tetragonal rutile SnO₂, In dopant on a Sn site complexed with a H interstitial, charge +1, spin 1/2, about C1 symmetry, nucleus: Sn with 6 O at 2.00 to 2.17 Å, 2.17 Å from the atom with the most spin by HSE06 (remark: the isotropic part lacks core polarization) => isotropic ¹¹⁹Sn hyperfine coupling a 110 MHz, axial ¹¹⁹Sn hyperfine coupling b (A∥ = a + 2b) 4.56 MHz